Calculated properties

Nb3Sb2Te5 (space group I-43m), mobile holes (h⁺)
functional: HSE06 + spin-orbit coupling
thermoelectric power (TEP) at room temperature with doping of 1e+18 per cubic centimetre: 640 μV K⁻¹
thermoelectric power (TEP) at room temperature with doping of 1e+19 per cubic centimetre: 442 μV K⁻¹
thermoelectric power (TEP) at room temperature with doping of 1e+20 per cubic centimetre: 243 μV K⁻¹
thermoelectric power (TEP) at room temperature with doping of 1e+21 per cubic centimetre: 73 μV K⁻¹

CaAgScS3 (space group P21/m)
functional: DFT-r2SCAN
root-mean-square displacement of Ag along one axis at 298 K: 0.212 Å
root-mean-square displacement of Ca along one axis at 298 K: 0.118 Å
root-mean-square displacement of Sc along one axis at 298 K: 0.103 Å
root-mean-square displacement of S along one axis at 298 K: 0.118 Å

L21 Fe2TiGe
functional: DFT-r2SCAN
vibrational Helmholtz energy A_vib at 50 K: 47 meV per atom
vibrational Helmholtz energy A_vib at 100 K: 46 meV per atom
vibrational Helmholtz energy A_vib at 200 K: 36 meV per atom
vibrational Helmholtz energy A_vib at 298 K: 17 meV per atom
vibrational Helmholtz energy A_vib at 600 K: -82 meV per atom
vibrational Helmholtz energy A_vib at 1000 K: -271 meV per atom

Ag2HfAs2O6 (space group C2/m), holes
functional: HSE06 + spin-orbit coupling
thermoelectric power (TEP) at 600 K with doping of 1e+18 per cubic centimetre: 588 μV K⁻¹
thermoelectric power (TEP) at 600 K with doping of 1e+19 per cubic centimetre: 391 μV K⁻¹
thermoelectric power (TEP) at 600 K with doping of 1e+20 per cubic centimetre: 204 μV K⁻¹
thermoelectric power (TEP) at 600 K with doping of 1e+21 per cubic centimetre: 73 μV K⁻¹

CuZn2AlSe4 (space group I-42m)
functional: DFT-r2SCAN
heat capacity per unit mass at constant volume and 298 K: 0.347 J/g·K

CoVO3 (space group P-1), temperature: 600 K
functional: r2SCAN+U
upper cut-off frequency enclosing 50% of the integrated spectral thermal conductivity κ(ω) for 100 nm grains: 104 cm⁻¹
upper cut-off frequency enclosing 90% of the integrated spectral thermal conductivity κ(ω) for 100 nm grains: 316 cm⁻¹

AgGaTeSe (space group I212121), temperature: 300 K
functional: r2SCAN+rVV10
lattice contribution to the thermal conductivity along a within one grain of size 100 nm: 0.52 W m-1 K-1
single-grain lattice thermal conductivity κ_l (b axis, 100 nm grain): 0.58 W m-1 K-1
single-grain lattice thermal conductivity κ_l (c axis, 100 nm grain): 0.51 W m-1 K-1

La2Fe2O3S2 (space group I4/mmm)
functional: r2SCAN and HSE06
wavenumber ν̃ of the most intense IR line: 309 cm⁻¹
intensity of the strongest infrared line: 2373 km/mol
total infrared absorption intensity: 7609 km/mol
wavenumber of the highest-lying longitudinal polar phonon: 561 cm⁻¹